Computed values

Crystal  Case  Functional  Remark  Transition-state energy (relative to the free gas and the empty glass) [eV]
amorphous MgSiO3  reaction Si-O + HBr → Si-Br + H-O of one molecule with one Si-O bond, at one 1.64 Å bond picked for a low transition state, with the attacked Si bonded to 4 O, and the leaving O to 2 Si and 1 Mg at angles of 124° and 130° to the bond  rev-vdW-DF2 on r2SCAN+rVV10 geometries  barely checked against measurements; a learned potential made the glass; other bonds change too; probably about 0.2 eV too low, to judge by coupled cluster on molecules; the search is unsure in glasses with a metal  1.93